Formula & Symmetry & Functional & Result \\
\hline
Ba2AgAu & Amm2 & r²SCAN & electric field gradient (EFG) V_zz at silver nuclei 5.27 ×10²¹ V/m²; asymmetry parameter of the electric field gradient at Ag 0.67 \\
TaAl & Cmmm & r²SCAN & electric field gradient (EFG) V_zz at tantalum nuclei 18.0 ×10²¹ V/m²; asymmetry parameter of the electric field gradient at Ta 0.19; size of the Ta NMR quadrupolar coupling C_Q 1382 MHz; maximum tantalum nuclear quadrupole resonance (NQR) frequency 295 MHz; electric field gradient (EFG) V_zz at aluminum nuclei -2.65 ×10²¹ V/m²; asymmetry parameter of the electric field gradient at Al 0.14 \\
TlIn2IO8 & Cmmm & r²SCAN & electric field gradient (EFG) V_zz at thallium nuclei -50.5 ×10²¹ V/m²; asymmetry parameter of the electric field gradient at Tl 0.77; electric field gradient (EFG) V_zz at indium nuclei -7.02 ×10²¹ V/m²; asymmetry parameter of the electric field gradient at In 0.47; size of the In NMR quadrupolar coupling C_Q 131 MHz; maximum indium nuclear quadrupole resonance (NQR) frequency 21.4 MHz \\
InGa3N4 & Cm & r²SCAN & electric field gradient (EFG) V_zz at indium nuclei -3.52 ×10²¹ V/m²; asymmetry parameter of the electric field gradient at In 0.75; size of the In NMR quadrupolar coupling C_Q 65.7 MHz; maximum indium nuclear quadrupole resonance (NQR) frequency 10.4 MHz \\
C9H20Br4ClN & I-4 & r2SCAN+rVV10 & electric field gradient (EFG) V_zz at nitrogen nuclei -0.06 ×10²¹ V/m²; asymmetry parameter of the electric field gradient at N 0.00; size of the N NMR quadrupolar coupling C_Q 0.029 MHz; maximum nitrogen nuclear quadrupole resonance (NQR) frequency 0.022 MHz; electric field gradient (EFG) V_zz at bromine nuclei 83.8 ×10²¹ V/m²; asymmetry parameter of the electric field gradient at Br 0.02 \\
Ba4InSn & C2/c & r²SCAN & electric field gradient (EFG) V_zz at indium nuclei 16.3 ×10²¹ V/m²; asymmetry parameter of the electric field gradient at In 0.25; size of the In NMR quadrupolar coupling C_Q 305 MHz; maximum indium nuclear quadrupole resonance (NQR) frequency 50.5 MHz; electric field gradient (EFG) V_zz at tin nuclei 13.1 ×10²¹ V/m²; asymmetry parameter of the electric field gradient at Sn 0.24 \\
Sr4Ca5Mg2 & P2/m & r²SCAN & electric field gradient (EFG) V_zz at magnesium nuclei 0.94 ×10²¹ V/m²; asymmetry parameter of the electric field gradient at Mg 0.25; size of the Mg NMR quadrupolar coupling C_Q 4.52 MHz; maximum magnesium nuclear quadrupole resonance (NQR) frequency 1.34 MHz \\
Y3Ir2Pd & Cmmm & r²SCAN & electric field gradient (EFG) V_zz at palladium nuclei -1.31 ×10²¹ V/m²; asymmetry parameter of the electric field gradient at Pd 0.79; size of the Pd NMR quadrupolar coupling C_Q 20.9 MHz; maximum palladium nuclear quadrupole resonance (NQR) frequency 5.71 MHz \\
CoRh3 & Pm-3m & r²SCAN & electric field gradient (EFG) V_zz at cobalt nuclei 0.00 ×10²¹ V/m²; electric field gradient (EFG) V_zz at rhodium nuclei 0.91 ×10²¹ V/m²; asymmetry parameter of the electric field gradient at Rh 0.00 \\
Ba2UOsO8 & P-1 & r²SCAN & electric field gradient (EFG) V_zz at barium nuclei -10.6 ×10²¹ V/m²; asymmetry parameter of the electric field gradient at Ba 0.15; size of the Ba NMR quadrupolar coupling C_Q 60.7 MHz; maximum barium nuclear quadrupole resonance (NQR) frequency 30.5 MHz \\
CoSbAsO6 & P-31c & r2SCAN+U & electric field gradient (EFG) V_zz at cobalt nuclei 8.83 ×10²¹ V/m²; asymmetry parameter of the electric field gradient at Co 0.00; size of the Co NMR quadrupolar coupling C_Q 89.7 MHz; maximum cobalt nuclear quadrupole resonance (NQR) frequency 19.2 MHz; electric field gradient (EFG) V_zz at antimony nuclei 7.15 ×10²¹ V/m²; asymmetry parameter of the electric field gradient at Sb 0.00 \\
Y4Pd12P & Im-3m & r²SCAN & electric field gradient (EFG) V_zz at yttrium nuclei 0.15 ×10²¹ V/m²; asymmetry parameter of the electric field gradient at Y 0.00; electric field gradient (EFG) V_zz at phosphorus nuclei 0.00 ×10²¹ V/m² \\